Simulation summary

Crystal; Space group; Case; Functional; N(E) within ~0.4 eV of EF [states/eV per atom]
TiRu2NiSi2; P4mm; -; PBEsol; 0.660
CaNi3Si2; P6/mmm; -; HISS; 0.406
Mg3AgZn8; P3m1; neutral zinc monovacancy (site 2 of 4), 36-atom cell; PBEsol; 0.248
D022 Pd3In; -; lead at the palladium position (site 2 of 2), 1 in 24; optPBE-vdW; 0.459
VMoO5; Cm; -; vdW-DF3-opt2; 0.250
Ta2TiSi2C5; P3m1; germanium at the carbon position (next to 4 Si), 1 in 15; HSE06; 0.196
Hf2MoGa5; I4/mmm; -; r2SCAN; 0.460
ZrWGe; Pnma; neutral interstitial helium, 24-atom cell; r2SCAN; 0.396